First-principles data

Y3PTe2(10-1) slab (space group C2/m, monoclinic), outermost layer Y, subsurface YPTe2 by r²SCAN+rVV10 -> surface energy 0.72 J/m²